Simulation summary

crystal  theory  remark  result  experiment
Na(110) on a FeSi-type RhSi(110) substrate  r²SCAN+rVV10  -  work of separation W_sep 1.56 J m-2; work of adhesion (capped at twice the metal surface energy) 0.53 J m-2; equilibrium wetting angle θeq 0 degrees; interfacial distance 1.74 angstrom  -
chalcopyrite MgGeAs2(100) on cubic Ge(100), coincidence cell 2  r²SCAN+rVV10  -  ideal work of separation 1.45 J m-2; d_min across the interface 2.46 angstrom; dipole-induced energy shift at the interface 0.22 eV  -
cubic NbC(100) on orthorhombic TiSi(210)  r²SCAN+rVV10  -  work of separation W_sep 1.77 J m-2; minimum atom–atom distance between film and substrate 1.92 angstrom; ΔΦ (NbC relative to TiSi) -0.82 eV  -
trigonal HfS2(0001) on layered LiNbO2(0001)  r²SCAN+rVV10  -  work of separation W_sep 0.78 J m-2; minimum atom–atom distance between film and substrate 2.42 angstrom; dipole-induced potential shift at the interface 3.40 eV  -
CuAu-I-type MnPt(110) on monoclinic Y2S3(10-1)  r²SCAN+rVV10  this method failed a lab check: work of separation  work of separation W_sep 1.47 J m-2  -
I4/mmm Bi2O2Se(103) on P-4m2 AlGaAs2(100) [zincblende (110)]  r²SCAN+rVV10  -  work of separation W_sep 1.22 J m-2; minimum atom–atom distance between film and substrate 1.73 angstrom; dipole-induced potential shift at the interface -0.64 eV  -
Al(111) on a MnP-type PdSi(011) substrate  r²SCAN+rVV10  this method failed its lab check  work of separation W_sep 1.96 J m-2; work of adhesion (capped at twice the metal surface energy) 1.96 J m-2  -
cubic ZrRu(110) on cubic CeO2(110)  r²SCAN+rVV10  this method failed a lab check: work of separation  work of separation W_sep 2.55 J m-2  -
tetragonal MoO2(101) on cubic YH2(111)  r²SCAN+rVV10  -  work of separation W_sep 2.23 J m-2; minimum atom–atom distance between film and substrate 1.83 angstrom  -
tetragonal InGaAs2(100) [zincblende (110)] on tetragonal Cu2CdSiTe4(001)  r²SCAN+rVV10  -  work of separation W_sep 0.49 J m-2; minimum atom–atom distance between film and substrate 2.33 angstrom; dipole-induced potential shift at the interface -0.04 eV  -
Au(001) on an orthorhombic perovskite-type SrHfO3(001) substrate  r²SCAN+rVV10  this method failed a lab check: a work of adhesion's change between two substrates  work of separation W_sep 1.13 J m-2; work of adhesion (capped at twice the metal surface energy) 1.13 J m-2; equilibrium wetting angle θeq 101 degrees  -
face-centered cubic Pt(110) on rhombohedral KTbS2(10-14)  r²SCAN+rVV10  this method failed a lab check: work of separation  work of separation W_sep 2.08 J m-2  -
tetragonal ZnGa2Se4(001) on cubic YN(100)  r²SCAN+rVV10  -  work of separation W_sep 1.54 J m-2; minimum atom–atom distance between film and substrate 1.93 angstrom; dipole-induced potential shift at the interface 1.52 eV  -
P-3m1 HfSe2(0001) on Pmc21 ScAlN2(110) [wurtzite (10-10)]  r²SCAN+rVV10  -  work of separation W_sep 0.53 J m-2; minimum atom–atom distance between film and substrate 2.96 angstrom; dipole-induced potential shift at the interface 0.59 eV  -
hexagonal NiAs(10-10) on tetragonal InGaAs2(100) [zincblende (110)]  r²SCAN+rVV10  this method failed a lab check: work of separation  work of separation W_sep 0.90 J m-2  -
tetragonal CaO2(001) on hexagonal WSe2(0001)  r²SCAN+rVV10  -  work of separation W_sep 0.36 J m-2; minimum atom–atom distance between film and substrate 2.96 angstrom; dipole-induced potential shift at the interface -0.18 eV  -
TaN(10-10) (P-6m2) on cubic Nb3Pt(110)  r²SCAN+rVV10  -  work of separation W_sep 3.98 J m-2; minimum atom–atom distance between film and substrate 2.01 angstrom; ΔΦ (TaN relative to Nb3Pt) 1.32 eV  -
hexagonal InGaO3(0001) on rhombohedral InSe(0001)  r²SCAN+rVV10  -  work of separation W_sep 0.29 J m-2; minimum atom–atom distance between film and substrate 3.04 angstrom; dipole-induced potential shift at the interface 0.60 eV  -
α-V3S(100) on trigonal Ti2O(10-10)  r²SCAN+rVV10  -  work of separation W_sep 4.20 J m-2; minimum atom–atom distance between film and substrate 2.36 angstrom; ΔΦ (V3S relative to Ti2O) -0.15 eV  -
Ti(0001) on a N-ended ε-Fe2N-type Ta2N(−12−11) substrate  r²SCAN+rVV10  this method failed its lab check  work of separation W_sep 4.78 J m-2; work of adhesion (capped at twice the metal surface energy) 4.78 J m-2; equilibrium wetting angle θeq 9 degrees  -
trigonal BaMg2P2(0001) on trigonal BaMg2Bi2(0001)  r²SCAN+rVV10  -  work of separation W_sep 0.84 J m-2; minimum atom–atom distance between film and substrate 2.73 angstrom; dipole-induced potential shift at the interface -0.66 eV  -
hexagonal MoP(0001) on scheelite-type SrZnF4(101)  r²SCAN+rVV10  this method failed a lab check: work of separation  work of separation W_sep 1.72 J m-2  -
rhombohedral KNdS2(0001) on rhombohedral BaSiF6(11-20)  r²SCAN+rVV10  -  work of separation W_sep 0.25 J m-2; minimum atom–atom distance between film and substrate 2.63 angstrom; dipole-induced potential shift at the interface -0.39 eV  -
cubic AlAs(110) on orthorhombic SrHfO3(001)  r²SCAN+rVV10  -  work of separation W_sep 1.87 J m-2; minimum atom–atom distance between film and substrate 1.78 angstrom; dipole-induced potential shift at the interface 2.08 eV  -
Fm-3m Co2MnGe(110) on Ibam SiSe2(010)  r²SCAN+rVV10  this method failed a lab check: work of separation  work of separation W_sep 0.64 J m-2  -
Pd(111) on Al2O3(0001) (corundum structure)  r²SCAN+rVV10  this method failed a lab check: a work of adhesion's change between two substrates  work of separation W_sep 1.31 J m-2; work of adhesion (capped at twice the metal surface energy) 1.31 J m-2; equilibrium wetting angle θeq 108 degrees  Pd on Al2O3: work of adhesion = 0.735 J/m² (liquid metal, at metal's melting point)
rhombohedral Ba2NF(0001) on cubic CeO2(111)  r²SCAN+rVV10  -  work of separation W_sep 1.06 J m-2; minimum atom–atom distance between film and substrate 2.38 angstrom; dipole-induced potential shift at the interface -1.47 eV  -
F-43m GaAs(110) on Pm-3m SrTiO3(110)  r²SCAN+rVV10  -  work of separation W_sep 1.17 J m-2; minimum atom–atom distance between film and substrate 1.96 angstrom; dipole-induced potential shift at the interface 1.12 eV  -
Pt(111) on a C49-type HfSi2(101) substrate  r²SCAN+rVV10  this method failed its lab check  work of separation W_sep 4.47 J m-2; work of adhesion (capped at twice the metal surface energy) 4.20 J m-2; equilibrium wetting angle θeq 0 degrees  -
cubic LaPt2(100) on orthorhombic PdS2(001)  r²SCAN+rVV10  this method failed a lab check: work of separation  work of separation W_sep 3.57 J m-2  -
orthorhombic MgSiN2(010) on pyrochlore Gd2Ti2O7(100)  r²SCAN+rVV10  -  work of separation W_sep 1.87 J m-2; minimum atom–atom distance between film and substrate 1.66 angstrom; dipole-induced potential shift at the interface 1.06 eV  -
Cr(110) on a Ga2O3(11−20) (corundum type) substrate  r²SCAN+rVV10  this method failed a lab check: a work of adhesion's change between two substrates  work of separation W_sep 2.80 J m-2; work of adhesion (capped at twice the metal surface energy) 2.80 J m-2; equilibrium wetting angle θeq 96 degrees  -